Simulation summary

## SiO2 on Si0.75Ge0.25(110) strained to Si, Si dangling bond (backed by three Si, a centre of the Pb family) near the interface, 1.0 Å into the Si0.75Ge0.25 from interface 1
DFT-r2SCAN results
remark: one site in one model; shallow levels aren't counted
stable charge with the Fermi level at the VBM of Si0.75Ge0.25: 0.00 e
stable charge with the Fermi level at the CBM of Si0.75Ge0.25: -1 e

## Si vacancy near the pseudomorphic Si0.75Ge0.25/Si(001) interface, 4.8 Å into the Si from interface 1, Si coordination 4
TASK results
remark: one site in one model; shallow levels aren't counted
stable charge with the Fermi level at the VBM of Si0.75Ge0.25: 0.00 e
stable charge with the Fermi level at the CBM of Si0.75Ge0.25: -2 e